Computed values

orthorhombic BaTa2O6 (space group Pbam, No. 55) was studied in SevenNet-l3i5 (machine-learned potential), where its atomic volume equals 14 Å3/atom. The (110) surface of Cs2YAgF6 (space group Fm-3m) (6.6 Å film) was studied in DFT (PBE), where its CBM depth below vacuum equals 3.0 eV. Within SevenNet-l3i5 (machine-learned potential), the point defect Li_{Sn} in cubic SnC (space group Fm-3m, No. 225) (substitution level 1/16) is found to have a substitution energy of -1.3 eV. Within WC, the (110) surface of zinc-blende ZnS (space group F-43m) (9.5 Å film) (remark: doubtful: it includes the strain energy of another functional's geometry) is found to have a γ_surf of 0.5 J/m^2.